Relaxed structures from a DFT study of interstitial B at the C core of the Frank partial of vacancy type in SiC (P63mc)

They can include metastable forms and reference structures, such as a clean host or a free molecule. Learned potentials proposed many of the starting structures, and made any amorphous part.

The defect in the dipole's cell (BC360Si360, net moment 1 μB), relaxed in r2SCAN:
721
Lattice="15.9459 -19.0004 0.0069 16.0182 19.0004 0.1043 0 0 12.3107" pbc="T T T"
Si 21.261 -10.887 0.045
C 15.935 -9.072 0.032
Si 19.472 -8.436 0.048
C 14.199 -6.486 0.047
C 21.251 -9.002 0.052
C 19.482 -6.55 0.067
Si 15.988 -5.93 0.063
Si 21.238 -5.866 0.071
C 16.041 -4.061 0.092
C 21.257 -4.003 0.087
C 10.723 -3.702 0.06
Si 17.808 -3.438 0.097
Si 12.577 -3.34 0.086
C 17.894 -1.567 0.128
C 12.784 -1.521 0.136
Si 11.114 -0.859 0.144
Si 16.162 -0.936 0.135
Si 21.366 -0.906 0.129
C 9.015 2.885 0.102
C 14.302 3.41 0.14
C 19.495 3.422 0.134
Si 10.764 3.762 0.129
Si 21.256 3.984 0.127
Si 16.043 4.057 0.133
C 10.695 5.609 0.103
Si 7.112 5.743 0.062
C 16.013 5.93 0.111
C 21.278 5.851 0.101
Si 12.466 6.38 0.107
Si 17.775 6.57 0.105
C 7.124 7.647 0.063
C 12.467 8.254 0.091
C 17.766 8.462 0.087
Si 10.658 8.68 0.082
Si 15.991 9.077 0.087
C 10.659 10.559 0.066
C 11.172 0.932 0.194
C 16.144 0.929 0.162
C 21.266 0.918 0.239
Si 9.393 1.1 0.25
Si 19.545 1.549 0.181
Si 14.418 1.55 0.171
Si 6.21 0.277 1.239
Si 4.412 -2.323 1.434
C 4.406 -0.362 1.36
Si 0.758 0.323 1.445
C 25.274 0.465 1.427
C 16.769 -16.754 1.485
C 18.609 -14.202 1.529
C 13.23 -14.033 1.513
Si 15.024 -13.486 1.523
C 15.039 -11.567 1.548
C 9.73 -11.091 1.526
Si 13.283 -10.819 1.542
C 7.944 -8.378 1.51
Si 11.514 -8.143 1.544
C 6.164 -5.662 1.491
Si 7.971 -5.207 1.483
C 7.999 -3.251 1.451
C 2.598 -2.909 1.46
Si 27.18 0.53 1.524
C 6.327 2.279 1.494
Si 2.643 2.878 1.482
Si 20.395 -13.52 1.552
C 20.397 -11.593 1.576
Si 18.603 -10.997 1.565
C 18.597 -9.099 1.581
C 13.265 -8.925 1.558
C 23.922 -8.754 1.601
Si 16.83 -8.457 1.577
Si 22.116 -8.308 1.595
C 16.847 -6.568 1.6
C 22.117 -6.442 1.607
C 11.522 -6.257 1.559
Si 18.614 -5.937 1.609
Si 13.346 -5.832 1.589
Si 23.864 -5.71 1.602
C 18.654 -4.066 1.632
C 13.41 -3.982 1.629
C 23.845 -3.893 1.601
Si 15.201 -3.419 1.637
Si 20.405 -3.403 1.632
Si 9.856 -2.994 1.598
Si 25.492 -2.969 1.598
C 29.1 -2.936 1.581
Si 24.23 -1.087 1.561
C 30.878 -0.307 1.561
C 27.365 2.525 1.581
Si 29.178 3.028 1.592
Si 8.043 3.297 1.62
Si 23.88 3.795 1.587
C 8.024 5.202 1.612
C 23.933 5.65 1.6
C 18.643 5.932 1.647
Si 25.753 6.005 1.613
Si 9.778 6.094 1.636
Si 15.131 6.536 1.647
Si 20.42 6.505 1.638
C 9.794 7.974 1.622
Si 7.979 8.37 1.603
C 15.122 8.422 1.629
C 20.416 8.392 1.622
Si 23.993 8.726 1.616
Si 13.328 8.942 1.627
Si 18.653 9.072 1.623
C 13.314 10.839 1.609
C 18.633 10.971 1.607
Si 11.505 11.298 1.603
Si 22.202 11.417 1.609
Si 16.849 11.629 1.607
C 11.489 13.211 1.594
C 16.826 13.551 1.591
Si 13.207 14.088 1.589
Si 18.618 14.163 1.587
Si 14.954 16.754 1.57
C 15.313 -1.557 1.677
C 20.502 -1.546 1.664
C 10.198 -1.173 1.722
Si 13.597 -0.919 1.699
Si 18.749 -0.935 1.671
C 13.603 0.922 1.728
C 18.699 0.928 1.714
Si 16.972 1.561 1.702
C 11.689 3.319 1.686
C 16.9 3.439 1.675
C 22.095 3.359 1.669
Si 13.425 3.991 1.678
Si 18.65 4.054 1.67
C 13.375 5.84 1.65
C 9.179 0.004 1.756
Si 11.878 1.508 1.761
Si 22.185 1.502 1.808
B 8.001 -0.357 2.395
C 6.732 -0.621 2.893
Si 24.467 1.27 2.926
C 14.033 -16.691 3.023
Si 15.858 -16.097 3.03
Si 8.846 -7.845 3.049
C 8.832 -5.936 3.033
Si 5.27 -4.99 3.025
C 5.26 -3.066 2.997
Si 7.066 -2.627 2.975
C 1.679 -0.33 2.979
Si 3.499 0.304 2.958
C 3.562 2.234 3.017
Si 5.373 2.91 3.043
C 15.907 -14.172 3.058
Si 17.703 -13.555 3.071
Si 12.378 -13.294 3.056
C 17.714 -11.638 3.097
C 12.382 -11.378 3.077
Si 15.938 -10.968 3.092
Si 21.261 -10.889 3.122
Si 10.635 -10.566 3.068
C 15.935 -9.073 3.11
C 21.251 -9.003 3.129
C 10.598 -8.669 3.076
Si 14.178 -8.365 3.103
Si 19.473 -8.436 3.126
Si 24.795 -8.043 3.141
C 19.483 -6.55 3.145
C 14.199 -6.486 3.126
C 24.797 -6.175 3.14
Si 15.988 -5.93 3.142
Si 21.238 -5.866 3.148
Si 10.666 -5.566 3.098
Si 26.515 -5.266 3.139
C 10.718 -3.696 3.141
Si 22.995 -3.313 3.14
C 26.489 -3.34 3.135
Si 28.149 -2.331 3.117
C 23.161 -1.421 3.123
C 28.061 -0.271 3.078
Si 29.943 0.354 3.1
C 24.702 3.1 3.109
Si 26.539 3.325 3.127
C 5.373 4.865 3.084
C 26.601 5.254 3.15
Si 7.11 5.738 3.14
Si 23.076 6.328 3.147
C 7.124 7.643 3.139
C 10.659 10.558 3.143
C 21.298 10.849 3.148
C 15.968 10.978 3.149
Si 14.167 11.55 3.145
Si 19.522 11.57 3.147
C 14.136 13.49 3.131
C 19.496 13.483 3.131
Si 15.912 14.183 3.128
C 15.883 16.112 3.112
Si 17.696 16.743 3.104
C 16.041 -4.061 3.173
C 21.257 -4.003 3.165
Si 17.808 -3.438 3.176
Si 12.572 -3.339 3.175
C 17.892 -1.567 3.209
Si 16.16 -0.935 3.221
Si 21.366 -0.906 3.207
C 16.141 0.929 3.245
C 8.991 2.86 3.187
C 14.301 3.409 3.222
C 19.495 3.422 3.211
Si 10.75 3.752 3.216
Si 21.256 3.983 3.205
Si 16.043 4.057 3.212
C 10.688 5.601 3.183
C 16.013 5.93 3.189
C 21.278 5.851 3.178
Si 12.462 6.376 3.186
Si 17.775 6.569 3.184
C 23.076 8.209 3.153
C 12.466 8.251 3.168
C 17.766 8.462 3.166
Si 10.657 8.679 3.16
Si 21.32 8.954 3.158
Si 15.99 9.076 3.165
C 12.759 -1.519 3.256
Si 11.075 -0.874 3.311
C 11.102 0.916 3.349
C 21.267 0.919 3.316
Si 14.414 1.55 3.262
Si 19.545 1.549 3.259
Si 9.306 1.064 3.471
C 7.975 -3.321 4.512
C 2.587 -2.916 4.545
Si 4.395 -2.326 4.537
C 4.363 -0.366 4.511
Si 6.144 0.243 4.452
Si 0.753 0.322 4.532
C 25.275 0.465 4.504
C 16.766 -16.754 4.565
C 18.608 -14.201 4.607
C 13.23 -14.033 4.591
Si 15.024 -13.486 4.601
Si 20.394 -13.518 4.631
C 15.039 -11.567 4.626
C 9.73 -11.092 4.603
Si 18.603 -10.997 4.642
Si 13.283 -10.819 4.62
C 13.264 -8.925 4.635
C 7.942 -8.381 4.586
Si 11.513 -8.143 4.621
C 11.521 -6.258 4.636
C 6.152 -5.68 4.567
Si 7.959 -5.238 4.56
Si 24.231 -1.088 4.638
C 30.875 -0.308 4.641
Si 27.181 0.53 4.601
C 6.302 2.271 4.576
Si 2.64 2.879 4.567
C 20.397 -11.592 4.653
C 18.597 -9.099 4.659
C 23.922 -8.755 4.678
Si 16.83 -8.457 4.655
Si 22.116 -8.308 4.673
C 16.847 -6.569 4.677
C 22.117 -6.443 4.685
Si 18.615 -5.938 4.686
Si 13.345 -5.833 4.668
Si 23.864 -5.711 4.679
C 18.654 -4.067 4.71
C 13.409 -3.985 4.71
C 23.845 -3.893 4.679
Si 15.199 -3.419 4.718
Si 20.406 -3.403 4.71
Si 9.813 -3.014 4.675
Si 25.493 -2.97 4.675
C 29.099 -2.937 4.66
C 20.503 -1.545 4.742
C 27.365 2.525 4.659
Si 29.178 3.028 4.67
Si 8.023 3.293 4.71
C 22.096 3.359 4.746
Si 23.881 3.796 4.664
Si 18.651 4.054 4.748
C 8.019 5.202 4.69
C 23.934 5.65 4.677
C 13.373 5.841 4.728
C 18.643 5.933 4.725
Si 25.753 6.004 4.691
Si 9.774 6.092 4.715
Si 15.13 6.537 4.725
Si 20.42 6.505 4.715
C 9.794 7.974 4.7
Si 7.979 8.37 4.68
C 15.121 8.422 4.708
C 20.416 8.392 4.701
Si 23.993 8.724 4.694
Si 13.327 8.94 4.705
Si 18.653 9.071 4.704
C 13.314 10.838 4.687
C 18.633 10.97 4.691
Si 11.505 11.297 4.681
Si 22.195 11.408 4.689
Si 16.848 11.627 4.687
C 11.489 13.211 4.672
C 16.823 13.548 4.672
Si 13.206 14.087 4.668
Si 18.613 14.159 4.668
Si 14.952 16.753 4.651
C 15.308 -1.556 4.762
C 9.959 -1.183 4.84
Si 13.593 -0.917 4.793
Si 18.75 -0.935 4.75
C 13.593 0.926 4.814
C 18.701 0.928 4.792
Si 16.974 1.562 4.781
C 11.687 3.321 4.767
C 16.902 3.44 4.753
Si 13.422 3.992 4.757
Si 11.863 1.512 4.873
Si 22.187 1.502 4.884
C 8.763 -0.07 5.082
C 7.269 -0.545 5.696
Si 7.161 -2.506 6.009
Si 24.468 1.27 6.002
C 14.033 -16.69 6.101
Si 15.857 -16.096 6.11
C 15.907 -14.171 6.136
Si 17.702 -13.554 6.15
Si 12.378 -13.294 6.133
Si 10.635 -10.567 6.145
Si 8.845 -7.849 6.127
C 8.829 -5.946 6.109
Si 5.299 -4.953 6.101
C 5.327 -3.002 6.068
C 1.669 -0.328 6.072
Si 3.485 0.304 6.055
C 3.557 2.238 6.102
Si 5.372 2.917 6.125
C 17.713 -11.637 6.175
C 12.382 -11.378 6.155
Si 15.938 -10.968 6.169
Si 21.261 -10.887 6.2
C 15.935 -9.073 6.187
C 21.251 -9.002 6.207
C 10.599 -8.671 6.154
Si 14.178 -8.365 6.181
Si 19.473 -8.436 6.203
Si 24.795 -8.043 6.219
C 19.483 -6.55 6.222
C 14.199 -6.488 6.204
C 24.797 -6.174 6.218
Si 15.988 -5.931 6.219
Si 21.238 -5.866 6.226
Si 10.661 -5.57 6.175
Si 26.515 -5.265 6.217
C 21.258 -4.003 6.242
C 10.706 -3.703 6.214
Si 12.556 -3.337 6.247
Si 22.996 -3.313 6.217
C 26.489 -3.339 6.213
Si 28.149 -2.33 6.196
C 23.163 -1.421 6.2
C 28.061 -0.271 6.156
Si 29.942 0.355 6.18
C 24.702 3.1 6.187
Si 26.539 3.325 6.205
C 5.371 4.87 6.164
C 26.601 5.254 6.227
Si 7.11 5.741 6.218
Si 23.077 6.328 6.225
C 7.124 7.646 6.216
C 23.076 8.208 6.231
C 12.465 8.251 6.246
C 17.766 8.462 6.246
Si 10.657 8.68 6.237
Si 21.32 8.953 6.238
Si 15.99 9.076 6.244
C 10.659 10.558 6.221
C 21.298 10.846 6.23
C 15.968 10.979 6.229
Si 14.167 11.551 6.224
Si 19.531 11.582 6.225
C 14.136 13.49 6.21
C 19.517 13.505 6.208
Si 15.912 14.184 6.208
C 15.882 16.112 6.193
Si 17.694 16.746 6.189
C 16.041 -4.062 6.25
Si 17.808 -3.438 6.254
C 17.892 -1.566 6.287
C 12.703 -1.511 6.319
Si 16.16 -0.934 6.299
Si 21.369 -0.906 6.284
C 16.141 0.931 6.321
Si 19.55 1.55 6.335
Si 14.413 1.553 6.339
C 8.983 2.854 6.265
C 14.303 3.411 6.298
C 19.497 3.423 6.288
Si 10.736 3.746 6.293
Si 21.257 3.984 6.282
Si 16.044 4.058 6.289
C 10.685 5.601 6.26
C 16.013 5.931 6.267
C 21.278 5.852 6.256
Si 12.459 6.375 6.263
Si 17.775 6.57 6.262
Si 10.992 -0.876 6.366
C 11.046 0.913 6.417
C 21.271 0.919 6.393
Si 9.224 1.016 6.531
Si 6.337 0.25 7.411
C 4.473 -0.351 7.531
C 16.766 -16.751 7.646
C 6.159 -5.67 7.644
Si 7.965 -5.223 7.63
C 7.994 -3.312 7.578
C 2.614 -2.9 7.619
Si 4.439 -2.302 7.599
Si 0.754 0.324 7.613
C 25.274 0.465 7.582
C 6.337 2.289 7.645
Si 2.641 2.883 7.645
C 18.608 -14.198 7.686
C 13.23 -14.033 7.669
Si 15.024 -13.485 7.679
Si 20.395 -13.515 7.71
C 15.039 -11.567 7.704
C 20.397 -11.59 7.731
C 9.73 -11.092 7.681
Si 18.603 -10.996 7.72
Si 13.283 -10.82 7.697
C 18.597 -9.098 7.737
C 13.264 -8.926 7.713
Si 16.83 -8.457 7.732
C 7.942 -8.381 7.666
Si 11.513 -8.144 7.698
C 11.52 -6.259 7.713
Si 13.343 -5.832 7.743
C 29.099 -2.936 7.739
Si 24.231 -1.088 7.716
C 30.874 -0.306 7.723
Si 27.18 0.53 7.679
C 27.364 2.525 7.737
Si 29.177 3.028 7.748
Si 23.881 3.796 7.742
C 11.489 13.211 7.75
C 16.832 13.555 7.748
Si 13.206 14.088 7.746
Si 18.627 14.173 7.744
Si 14.953 16.755 7.73
C 23.921 -8.753 7.756
Si 22.116 -8.308 7.751
C 16.848 -6.57 7.754
C 22.117 -6.442 7.763
Si 18.615 -5.938 7.763
Si 23.864 -5.71 7.757
C 18.656 -4.067 7.786
C 13.404 -3.982 7.781
C 23.845 -3.893 7.757
Si 15.194 -3.418 7.791
Si 20.407 -3.403 7.787
Si 9.818 -3.012 7.76
Si 25.492 -2.969 7.754
C 15.293 -1.554 7.83
C 20.506 -1.546 7.818
Si 18.755 -0.935 7.824
Si 8.033 3.307 7.78
C 11.685 3.32 7.837
C 16.905 3.441 7.828
C 22.096 3.36 7.824
Si 13.42 3.992 7.83
Si 18.653 4.055 7.825
C 8.024 5.213 7.768
C 23.933 5.65 7.755
C 13.373 5.841 7.805
C 18.644 5.933 7.803
Si 25.753 6.005 7.769
Si 9.774 6.097 7.791
Si 15.13 6.537 7.802
Si 20.421 6.506 7.794
C 9.794 7.978 7.777
Si 7.979 8.372 7.758
C 15.121 8.422 7.786
C 20.417 8.392 7.78
Si 23.993 8.724 7.772
Si 13.327 8.941 7.782
Si 18.655 9.076 7.781
C 13.314 10.839 7.765
C 18.637 10.977 7.767
Si 11.505 11.298 7.759
Si 22.198 11.415 7.766
Si 16.852 11.632 7.764
C 9.957 -1.18 7.934
Si 13.569 -0.914 7.854
C 13.582 0.928 7.879
C 18.706 0.928 7.866
Si 11.843 1.506 7.926
Si 16.982 1.564 7.853
Si 22.187 1.503 7.964
C 8.77 -0.073 8.184
C 7.287 -0.556 8.768
C 5.34 -2.996 9.143
Si 7.176 -2.505 9.072
C 1.704 -0.322 9.134
Si 3.548 0.311 9.101
Si 24.467 1.271 9.08
C 14.032 -16.689 9.179
Si 15.856 -16.094 9.187
C 15.906 -14.169 9.214
Si 17.702 -13.552 9.227
Si 12.377 -13.294 9.211
C 12.382 -11.378 9.233
Si 15.938 -10.967 9.247
Si 10.635 -10.566 9.223
C 10.598 -8.67 9.232
Si 8.845 -7.844 9.204
C 8.831 -5.94 9.186
Si 5.306 -4.945 9.176
C 28.059 -0.27 9.234
C 3.575 2.241 9.172
Si 5.391 2.915 9.192
C 5.376 4.871 9.239
C 17.713 -11.635 9.253
Si 21.261 -10.886 9.278
C 15.934 -9.073 9.265
C 21.25 -9 9.285
Si 14.178 -8.365 9.257
Si 19.472 -8.435 9.281
Si 24.794 -8.042 9.297
C 14.199 -6.488 9.279
C 19.483 -6.55 9.3
C 24.796 -6.174 9.296
Si 15.988 -5.931 9.294
Si 21.238 -5.866 9.304
Si 10.663 -5.568 9.252
Si 26.515 -5.265 9.295
C 16.041 -4.062 9.323
C 21.258 -4.003 9.32
C 10.714 -3.701 9.296
Si 17.809 -3.438 9.328
Si 12.56 -3.336 9.324
Si 22.996 -3.313 9.295
C 26.489 -3.339 9.291
Si 28.148 -2.33 9.273
C 23.163 -1.421 9.278
Si 29.939 0.356 9.257
C 8.993 2.863 9.34
C 24.702 3.1 9.265
Si 26.539 3.325 9.283
C 26.601 5.254 9.306
C 10.688 5.605 9.336
Si 7.112 5.747 9.294
C 16.015 5.933 9.344
C 21.279 5.852 9.334
Si 23.077 6.329 9.303
Si 12.461 6.377 9.34
Si 17.777 6.572 9.339
C 7.124 7.65 9.295
C 23.076 8.21 9.31
C 12.466 8.253 9.324
C 17.768 8.465 9.322
Si 10.658 8.681 9.314
Si 21.321 8.956 9.315
Si 15.991 9.079 9.321
C 10.659 10.56 9.299
C 21.301 10.851 9.307
C 15.97 10.982 9.305
Si 14.169 11.553 9.301
Si 19.534 11.587 9.303
C 14.14 13.493 9.286
C 19.522 13.51 9.286
Si 15.918 14.188 9.284
C 15.892 16.117 9.269
Si 17.711 16.753 9.259
C 17.896 -1.567 9.356
C 12.71 -1.509 9.394
Si 11 -0.869 9.437
Si 16.166 -0.934 9.362
Si 21.368 -0.906 9.362
C 16.151 0.931 9.387
Si 19.548 1.549 9.413
Si 14.427 1.555 9.396
C 14.307 3.413 9.369
C 19.496 3.423 9.367
Si 10.744 3.751 9.364
Si 21.257 3.984 9.361
Si 16.046 4.06 9.364
C 11.062 0.921 9.488
C 21.269 0.918 9.472
Si 9.241 1.028 9.597
Si 6.349 0.248 10.474
C 4.484 -0.351 10.605
C 16.77 -16.751 10.718
C 13.229 -14.032 10.746
C 7.944 -8.376 10.744
C 6.163 -5.665 10.722
Si 7.968 -5.215 10.708
C 8.001 -3.302 10.66
C 2.618 -2.898 10.695
Si 4.444 -2.3 10.67
Si 0.762 0.326 10.676
C 25.273 0.465 10.66
C 6.347 2.291 10.721
Si 2.646 2.883 10.715
C 18.61 -14.198 10.762
Si 15.024 -13.485 10.757
Si 20.397 -13.517 10.784
C 15.039 -11.566 10.781
C 20.398 -11.591 10.809
C 9.73 -11.091 10.759
Si 18.603 -10.996 10.798
Si 13.283 -10.819 10.775
C 18.597 -9.098 10.814
C 13.264 -8.925 10.79
C 23.922 -8.753 10.834
Si 16.829 -8.457 10.81
Si 22.116 -8.307 10.828
Si 11.513 -8.143 10.776
C 16.847 -6.568 10.832
C 22.117 -6.442 10.841
C 11.522 -6.26 10.791
Si 18.614 -5.937 10.841
Si 13.346 -5.834 10.819
Si 23.864 -5.71 10.835
C 23.845 -3.893 10.835
Si 9.828 -3.005 10.839
Si 25.492 -2.969 10.832
C 29.101 -2.935 10.815
Si 24.23 -1.088 10.794
C 30.879 -0.305 10.793
Si 27.179 0.53 10.757
C 27.364 2.525 10.815
Si 29.177 3.029 10.826
Si 8.041 3.316 10.848
Si 23.88 3.796 10.82
C 8.026 5.216 10.845
C 23.933 5.65 10.833
Si 25.753 6.005 10.847
Si 7.979 8.372 10.836
C 13.314 10.84 10.842
C 18.638 10.978 10.844
Si 11.505 11.299 10.836
Si 22.2 11.42 10.843
Si 16.853 11.633 10.841
C 11.489 13.212 10.827
C 16.834 13.556 10.826
Si 13.207 14.089 10.822
Si 18.629 14.174 10.821
Si 14.956 16.756 10.803
C 18.654 -4.066 10.864
C 13.411 -3.986 10.854
Si 15.202 -3.42 10.865
Si 20.406 -3.403 10.865
C 15.321 -1.558 10.896
C 20.503 -1.546 10.896
Si 13.61 -0.914 10.908
Si 18.75 -0.935 10.902
C 13.625 0.928 10.935
C 18.701 0.928 10.945
Si 16.975 1.562 10.931
C 11.7 3.333 10.906
C 16.901 3.44 10.907
C 22.095 3.359 10.902
Si 13.431 3.999 10.904
Si 18.651 4.055 10.903
C 13.378 5.846 10.882
C 18.644 5.933 10.88
Si 9.778 6.099 10.868
Si 15.133 6.54 10.879
Si 20.42 6.506 10.871
C 9.795 7.978 10.855
C 15.122 8.424 10.862
C 20.417 8.394 10.857
Si 23.994 8.727 10.85
Si 13.328 8.943 10.859
Si 18.655 9.076 10.858
C 9.977 -1.172 11.015
Si 11.907 1.526 10.962
Si 22.185 1.503 11.042
C 8.784 -0.06 11.258
C 7.29 -0.542 11.862
Si 7.174 -2.492 12.149
C 5.338 -2.992 12.223
C 1.687 -0.325 12.203
Si 3.513 0.309 12.157
Si 24.466 1.271 12.159
C 3.57 2.238 12.245
C 14.034 -16.69 12.255
Si 15.858 -16.096 12.262
C 15.907 -14.17 12.291
Si 17.703 -13.554 12.304
Si 12.377 -13.294 12.289
C 17.714 -11.637 12.331
C 12.382 -11.377 12.31
Si 15.938 -10.968 12.325
Si 10.634 -10.564 12.301
C 10.598 -8.667 12.31
Si 14.178 -8.364 12.336
Si 8.845 -7.84 12.284
C 8.832 -5.928 12.267
Si 10.668 -5.567 12.329
Si 5.306 -4.944 12.253
C 28.061 -0.27 12.311
Si 29.944 0.355 12.332
Si 5.385 2.914 12.261
C 24.702 3.1 12.343
C 5.376 4.867 12.317
C 15.888 16.115 12.344
Si 17.703 16.749 12.331
Si 24.795 -8.043 12.375
C 24.797 -6.174 12.373
Si 26.515 -5.265 12.372
Si 22.995 -3.312 12.373
C 26.489 -3.339 12.368
Si 28.149 -2.33 12.35
C 23.161 -1.421 12.356
Si 26.539 3.325 12.36
C 26.601 5.254 12.383
Si 23.077 6.329 12.38
C 23.076 8.21 12.387
Si 21.321 8.956 12.392
C 21.301 10.853 12.384
C 15.968 10.98 12.381
Si 14.168 11.552 12.378
Si 19.533 11.585 12.38
C 14.138 13.492 12.363
C 19.522 13.51 12.365
Si 15.915 14.186 12.36
